wurtzite ZnO (P63mc), Ag on Zn's site next to F on O's site, charge +1, spin 1/2, about Cs symmetry, nucleus: Zn with 4 O at 1.96 to 1.99 Å, 3.25 Å from the atom with the most spin, mean of 2 alike | DD-PBE0 on HSE06 geometries | eQV_zz/h (⁶⁷Zn) 4.99 MHz | Voronoi spin population of the atom 0.000 electrons
corundum (aluminum oxide), Zn–Zn complex (Zn$_{\mathrm{Al}}$–Zn$_{\mathrm{Al}}$), charge -1, spin 1/2, about C1 symmetry, nucleus: Zn with 6 O at 1.93 to 2.16 Å, part of the defect, 1.96 Å from the atom with the most spin | DD-PBE0 on HSE06 geometries (remark: HSE06, which gave the structure, may spread the hole too far) | eQV_zz/h (⁶⁷Zn) 16.0 MHz | Voronoi spin population of the atom 0.034 electrons